Calculated properties

- the reaction NiCp2* → Ni(Cp)* + (Cp)* on Ni/Si-terminated NiSi(111) precovered with 3.9 I per nm², 1.54 nm² cell: rev-vdW-DF2 (remark: this method missed its lab check on clean surfaces' barriers; the layer rearranges into a higher form than its reference, and a lower one may exist; DFT didn't follow the whole path) transition-state energy relative to the adsorbed reactant 1.21 eV
- formation of CoH(tmeda)Cl and SiHCl3 from Co(tmeda)Cl2 and SiH2Cl2 by gas-phase ligand exchange, tmeda: tetramethylethylenediamine: ωB97M-V//ωB97X-D3(BJ) Eckart κ(T) for the highest transition state at T = 100 °C 1, Eckart κ(T) for the highest transition state at T = 200 °C 1, Eckart κ(T) for the highest transition state at T = 300 °C 1, Eckart κ(T) for the highest transition state at T = 400 °C 1
- a shorted capacitor of polar (Pca21) Hf0.5Zr0.5O2 (001) between Ti-ended TiB2(0001) electrodes, 8 cation planes thick, ordered alloy, AlB2-type TiB2 strained to fit the film, abrupt single-domain model, polarization counted from cubic fluorite, polarized from bottom to top, with one O moved from the film's outermost layer into the electrode at the bottom interface, one per 79 Å², neutral cell, planes counted from the interface that the polarization points away from: r²SCAN+rVV10 (remark: not checked against measurements) mean net Bader charge on the cations of cation layer 7 2.62 e, mean net Bader charge on the cations of cation layer 8 1.88 e
- Br-substituted H/4H-SiC(000-1) (one H atop each outermost C, 9.2 H per nm² replaced), simulation cell with a 0.98 nm² cross-section parallel to the surface: r²SCAN+rVV10 (remark: a rebuilt layer, which a real surface needn't reach; on the hexagonally stacked one of this polytype's two terraces) mean net atomic charge (Bader) of added Br with 1 Si neighbours -0.70 e, mean Br-Si bond length for added bromine bonded to 1 Si 2.200 angstrom
- Σ7(321)[-111] symmetric tilt GB of CsCl-type RuAl with Mn replacing Ru, solute coverage 1.0 atoms/nm²: r²SCAN + Landauer transport (remark: this method missed its lab check on pure metals' clean boundaries; what a magnetic solute adds depends strongly on the functional; may not be converged) specific resistance, ↑ spin channel only 2.11 fΩ m², spin-down resistance-area product 2.32 fΩ m²
- (100)-oriented Si0.5Ge0.5 in the 2×1 dimer reconstruction with one chemisorbed Cl at every dimer atom, Hf atom (in C8H24HfN4; bonded to 4 N, and to Cl of the surface) of reacted Hf(NMe2)4 (turned into C8H24ClHfN4 (with Cl from the slab, on Si)), θ = 0.82 nm⁻²: r²SCAN ΔSCF on r²SCAN+rVV10 geometries (remark: its lab check passed, but had no case like this; one random arrangement of the alloy; its calibration, in a metal, may not carry over; other products may be lower; less sure for a transition metal in a compound) Hf 4f7/2 binding energy (referenced to the vacuum level of the adsorbate-free surface, calibrated to one measured line) 20.70 eV
- a Ga dangling bond (backed by three As) near the interface of HfO2 on GaAs(110), 1.0 Å into the GaAs from interface 2, the lower (110) face of GaAs against HfO2, total charge 0, reaction: Ga• + HF → Ga-F + H: HISS (remark: one path at one site in one model; not checked against measurements) reaction energy referenced to isolated reactants, with the products fully separated 0.43 eV
- rutile TiO2 with 1 Ti replaced by Gd and 1 interstitial hydrogen in a supercell of 16 formula units, most stable of the configurations considered, sp. gr. P1, a ≤ b (ideal rutile axes), single domain at 0 K, cell fixed at its stress-free shape and volume: LDA (remark: the same calculation in r2SCAN+rVV10 missed its lab check; the rutile cell can't hold a distortion that may lower it; seems to include a switch that may be irreversible; the cell is polar, so this may be a frozen ferroelectric's response; undoped rutile TiO2 comes out much too soft) c-axis large-signal dielectric constant κ for a ±1 MV/cm field swing 222, field-induced polarization at 1 MV/cm along c (stiffer field polarity) 14.73 μC/cm2, charged energy density at 1 MV/cm along c, in the less polarisable sense 6.81 J/cm³, field-induced polarisation along c at 1 MV/cm, softer sense 24.32 μC/cm2, Wst at 1 MV/cm (field along the softer of ±c) 11.04 J/cm³
- baddeleyite-type hafnium(IV) oxide, S_{O}-S_{O}, charge -1, spin 1/2, on the O site with 3 Hf at a mean 2.08 Å and the O site with 3 Hf at a mean 2.08 Å, about C1 symmetry, nucleus: Hf with 5 O at 2.08 to 2.38 Å and 2 S at 2.41 to 2.45 Å, with the most spin: DD-PBE0 on HSE06 geometries integrated spin magnetization in the atom's Voronoi volume 0.277 electrons
- gaseous RuCl4, name: ruthenium tetrachloride: G0W0@ωB97X-D3(BJ)//ωB97X-D3(BJ) (remark: not checked against measurements; a ground state's spin is unsure) negative of the energy of occupied level 7 relative to vacuum, counted from the highest, degenerate levels grouped 25.4 eV, negative of the energy of occupied level 8 relative to vacuum, counted from the highest, degenerate levels grouped 25.6 eV
- hydroxylated beta-Ga2O3 (010) surface with 5.8 terminal and 5.8 bridging OH groups per square nanometre, reaction O-H* + WF6 → O-WF5* + HF (first ligand exchange), cell cross-section 1.37 nm² parallel to the surface: RPBE//r²SCAN+rVV10 (remark: r2SCAN+rVV10 missed its lab check on barriers; a higher saddle may lie on the way; a lower path may exist; a more strongly bound state lies off this path) Ea from the adsorbed state 0.60 eV
- α-quartz SiO2 [P3221], S on O's site next to interstitial Cu, charge 0, spin 1/2, about C1 symmetry, nucleus: O with 2 Si at 1.62 to 1.63 Å, 4.48 Å from the atom with the most spin: HSE06 (remark: this charge is never the stable one) Fermi contact hyperfine coupling a_iso of ¹⁷O -5.82 MHz, ¹⁷O anisotropic hfi parameter (A∥ − a)/2 -2.20 MHz, electric quadrupole interaction constant eQV_zz/h of O-17 -4.98 MHz, asymmetry parameter of the electric-field-gradient (EFG) tensor 0.34, integrated spin magnetization in the atom's Voronoi volume 0.015 electrons, s-projected spin magnetization within the atom's PAW sphere 0.001 electrons
- bare Rh(111), band of the antisymmetric C-H stretch of CH3 bonded to Al and Rh (2 modes per cell) at the reacting site before the step Cl* + AlMe2* → AlMe2Cl (earlier: AlMe2Cl monomer dissociates at its bond to Cl), 1.0 nm² cell: PBEsol (remark: not checked against measurements) IR intensity per cell with the field normal to the surface 2.0 km/mol
- amorphous In-Ga oxide (In:Ga = 1:1), O atom (bonded to 3 In; 3.09 Å from the defect) at an O vacancy (charge 0; the missing O was bonded to 3 In and 1 Ga; nearest metals Ga at 1.6 Å, In at 2.1 Å, In at 2.3 Å, In at 2.6 Å and In at 3.2 Å): r2SCAN (remark: such values missed their lab check; a learned potential made the glass) ¹⁷O NMR quadrupolar coupling parameter C_Q 6.16 MHz, EFG tensor asymmetry 0.37
- β-trisilicon tetranitride, P_{N} defect, Wyckoff 6h N site, charge state -2, off-centre P, phonon–carrier scattering neglected, nd = 1×10²⁰ cm⁻³: HSE06 (partly with r²SCAN force constants) + T-matrix and Boltzmann transport (remark: the same calculation in r2SCAN missed its lab check on dopants that give free carriers; the defect's scattering is probably a little low; this method makes the pure crystal's conductivity far too high) average inverse relaxation time for phonon-defect scattering at 2 THz 0.82 ns⁻¹, average inverse relaxation time for phonon-defect scattering at 3 THz 11 ns⁻¹, average inverse relaxation time for phonon-defect scattering at 4 THz 56 ns⁻¹, average inverse relaxation time for phonon-defect scattering at 6 THz 200 ns⁻¹, average inverse relaxation time for phonon-defect scattering at 8 THz 210 ns⁻¹, average inverse relaxation time for phonon-defect scattering at 12 THz 200 ns⁻¹
- hydroxylated anatase TiO2 (001) facet with 4.7 singly coordinated OH groups per nm², surface Ti atom (bonded to 5 O, and to Cl of the adsorbate; 1.6 Å below the adsorbate-free surface's top heavy atom; one of 2 alike) beside intact adsorbed TiCl4, θ = 0.78 nm⁻²: r²SCAN on r²SCAN+rVV10 geometries (remark: the real surface's full reconstruction is left out; a bond of the surface opens) ground-state partial charge on Ti from Bader analysis 2.27 e, QTAIM charge of Ti in the presence of the core hole, including the hole's charge 2.07 e, full span of initial-state Ti 2p3/2 XPS shifts within the set of like atoms (highest − lowest) 0.10 eV
- surface reaction CHCHCCHC_ads → CHCHCCH_ads + C_ads at the Al-terminated (100) surface of NiAl: harmonic transition-state theory on rev-vdW-DF2 (remark: this method missed its lab check on barriers) log10 k_fwd (s⁻¹) at 200 °C 0.5, log10 k_fwd (s⁻¹) at 300 °C 2.6, log10 k_fwd (s⁻¹) at 400 °C 4.1, log10 kb (s⁻¹ per site, unit coverages) at 300 °C -1.8
- a-In–Ga–Zn–O with cation ratio In:Ga:Zn = 4:1:1, In atom (neighbours O at 2.11, 2.14, 2.15, 2.27 and 2.35 Å; H at 1.93 Å; nearest metal In at 3.19 Å; 1.93 Å from the defect) at an O vacancy holding one H (charge +1; as H on metal; the missing O was bonded to 4 In; nearest metals In at 2.1 Å, In at 2.2 Å, In at 2.3 Å, In at 2.8 Å and In at 3.8 Å): LAK ΔSCF on r²SCAN geometries (remark: not checked against measurements; a learned potential made the glass; without the cell's charged background, about 0.2 eV higher per unit of positive charge) indium 3d core-level binding energy minus its mean value in the film without defects 0.19 eV
- single WS2 sheet, one impact of a neutral 50 eV Ar atom, θ = 0°, impact point 0.1 Å from the topmost atom, S, trajectory 0.10 Å from top-level S and 1.73 Å from W lying 1.6 Å beneath the top, T = 0 K: RPBE molecular dynamics (remark: not checked against measurements; one trajectory, not a mean) number of slab bonds broken and not re-formed between the remaining atoms after relaxation 0.00
- Hf on Ga's site near the interface of amorphous HfO2 on amorphous InGa3Zn2O8, 3.8 Å into the amorphous InGa3Zn2O8 from interface 1, at a site bonded to 5 O, Fermi level at the VBM of amorphous InGa3Zn2O8, against hcp Hf and α-Ga: r2SCAN (remark: one site in one model; not checked against measurements) formation energy (q = +1) -6.47 eV
- a-In-Zn-O (cation ratio In:Zn = 1:2), In atom (bonded to 5 O; 3.07 Å from the defect) at an O vacancy holding one H (charge +1; as H on metal; the missing O was bonded to 1 In and 3 Zn; nearest metals Zn at 1.7 Å, Zn at 2.0 Å, Zn at 2.3 Å, In at 2.8 Å and In at 3.1 Å): r2SCAN (remark: not checked against measurements; a learned potential made the glass; includes a lasting rearrangement of the glass; without the cell's charged background, about 0.2 eV higher per unit of positive charge; with the core hole its sign may differ) initial-state ΔBE(In 1s) vs. the In mean in the defect-free film 0.22 eV, defect-induced initial-state shift in the In 1s binding energy of the same atom 0.06 eV
- initially clean asymmetric-dimer Si(100)-p(2×2) with HBr added to a coverage of 1.7 × 10¹⁴ cm⁻², recoil ejection of SiBr from the surface, whole SiBr group kicked along the outward surface normal, 3 Si–Si bonds to the surface, group's Si atom 2.08 Å below the topmost atom, 1.18 nm² cell, 0 K: HSE06 on r²SCAN geometries (remark: the same calculation in r2SCAN missed its lab check on differences between elements' cohesive energies) ΔE for removal of neutral SiBr to infinity (all atoms frozen) 6.42 eV
- O-deficient perovskite SrZrO3 with 1 O-site vacancy and 2 O-site N per 8 f.u., minimum-energy configuration among those sampled, fully optimized, P1 symmetry, a ≤ b ≤ c in pseudocubic notation: PBEsol (remark: not checked against measurements; includes local shifts around the defects) average a-axis polar displacement of zirconium atoms 0.008 angstrom, average polar displacement of Zr along b 0.005 angstrom, mean Zr polar displacement along the c axis 0.018 angstrom
- breaking of the Si-N bond of the SiN_x model cluster Si(OH)3-N(SiH3)2 by the HF/H3O⁺ pair in water, explicit solvation by 3 extra waters, 1 molar etchant in preassociated form, associative channel: LC-ωPBE-D3(BJ)/SMD//B3LYP-D4 (remark: this method missed its lab check) free energy of the pre-reaction complex with respect to the isolated reactants at 25 °C 18.0 kJ/mol